r2SCAN meta-GGA predicts that Au on Ga's site at the Ga core of the Frank partial of vacancy type in GaAs in F-43m (Burgers vector 1/3⟨111⟩, line along ⟨110⟩, fault plane (111), lowest core structure found, one defect per 16.0 Å of line) (remark: this method missed its lab check in Si) has a binding energy to the dislocation (positive if they attract, Fermi level at mid-gap, charge 0 at the core and -1 in the bulk) of 1.73 eV, a binding energy to the dislocation (positive if they attract, charge 0) of 1.94 eV, a binding energy to the dislocation (positive if they attract, charge -1) of 1.42 eV and a binding energy to the dislocation (positive if they attract, charge -2) of 1.26 eV.

dielectric-dependent r2SCAN hybrid on r2SCAN geometries gives Nb replacing Si at a full screw dislocation in silicon carbide (SiC) in F-43m (Burgers vector 1/2⟨110⟩, line along ⟨110⟩, core structure: glide set, reconstructed with a double period, one defect per 12.3 Å of line) (remark: the same calculation in r2SCAN missed its lab check in Si) a binding energy to the dislocation (positive if they attract, charge +1) of 1.27 eV.

HSE06 on r2SCAN geometries predicts that interstitial Pt at the perfect 60° dislocation in Si in Fd-3m (Burgers vector 1/2⟨110⟩, line along ⟨110⟩, glide plane (111), core structure: glide set, with a 5/7 ring and its core atoms paired along the line, one defect per 15.4 Å of line) (remark: the same calculation in r2SCAN missed its lab check) has a binding energy to the dislocation (positive if they attract, charge 0) of 1.42 eV.

r2SCAN meta-GGA predicts that indium on the phosphorus sublattice at the P-core 90° Shockley partial dislocation in indium(III) phosphide (InP) in F-43m (Burgers vector 1/6⟨112⟩, line along ⟨110⟩, glide plane (111), core structure: glide set, with the double-period reconstruction, one defect per 16.7 Å of line) (remark: this method missed its lab check in Si) has a binding energy to the dislocation (positive if they attract, Fermi level 0.49 eV above the valence band) of 2.03 eV and a binding energy to the dislocation (positive if they attract, Fermi level 1.03 eV above the valence band) of 2.27 eV.

r2SCAN meta-GGA gives Ga-site Ni at the 30° P-core Shockley partial in gallium(III) phosphide (GaP) in F-43m (Burgers vector 1/6⟨112⟩, line along ⟨110⟩, glide plane (111), core structure: glide set, with its core atoms paired along the line, one defect per 15.4 Å of line) (remark: this method missed its lab check in Si; includes the potential of a charged line, which depends on the cell) a binding energy to the dislocation (positive if they attract, Fermi level 0.29 eV above the valence band) of 0.61 eV and a binding energy to the dislocation (positive if they attract, Fermi level 1 eV above the valence band) of 0.79 eV.

r2SCAN on PBEsol geometries gives Nb solute substituting for Ta at the edge dislocation with Burgers vector 1/2⟨111⟩ in tantalum metal (Ta) in Im-3m (Burgers vector 1/2⟨111⟩, line along ⟨112⟩, glide plane (110), one defect per 8.0 Å of line) (remark: this method missed its lab check) a binding energy to the dislocation (positive if they attract) of 0.06 eV.